Calculated properties

r²SCAN run on monoclinic Zr2V4Ga3N3 (space group No. 15) finished: elastic constant (C46) = 1.5 GPa
r2SCAN+U run on La3CoO6 (space group Cmc21) finished: elastic constant (C11) = 178 GPa, elastic constant (C12) = 69.0 GPa, elastic constant (C13) = 87.5 GPa, elastic constant (C22) = 178 GPa, elastic constant (C23) = 82.8 GPa, elastic constant (C33) = 227 GPa